Calculated properties

all-amorphous HfO2-on-InGaZn4O7 stack, added N atom (bonded to 1 H at 1.02 Å, 2 Ga at 1.90 to 1.91 Å and 1 Zn at 2.00 Å; 6.7 Å into the amorphous InGaZn4O7 from the interface) at N on O's site with added H (charge 0; 6.8 Å into the amorphous InGaZn4O7 from the interface) in a stack
functional: HSE06 ΔSCF
remark: atoms' shifts narrowly missed their lab check; one small model of the interface
N 1s core-level binding energy referenced to the a-InGaZn4O7 VBM (calibrated against one experimental line): 395.40 eV

wurtzite gallium(III) nitride, substitutional Al on the Ga site next to a vacancy on the Ga sublattice, overall spin moment 1 μB when the defect charge is -2, 0 μB when it is -3
functional: HISS + one-dimensional multiphonon theory with HSE06 coupling
remark: such values missed their lab check badly, and real capture can be far faster
electron capture cross-section σn at 300 K via direct multiphonon emission, defect charge q = -2 before capture: 2e-21 cm²

bare Ta(110), reaction TiCl3* → TiCl2* + Cl* (further dissociation; following TiCl4 → TiCl3* + Cl*; the grafted Ti is bonded to four Ta of the surface), 1.23 nm² cell
functional: rev-vdW-DF2//r²SCAN+rVV10
remark: not checked against measurements
reaction energy for forming the product at the most favourable site found: -0.24 eV

zinc-blende Si0.5Ge0.5, substitutional Mn on the Si site, an ordered alloy, charge 0, spin 3/2, about C3v symmetry, nucleus: Ge with 3 Si at 2.38 Å and 1 Mn at 2.45 Å, 2.45 Å from the atom with the most spin
functional: r²SCAN on HSE06 geometries
remark: may be spin-contaminated; sensitive to the k-mesh; rough, as it's sensitive to the k-mesh; the isotropic part lacks core polarization
a_iso(⁷³Ge): 4.28 MHz
⁷³Ge axial hyperfine parameter b (defined by A∥ = a + 2b): -0.27 MHz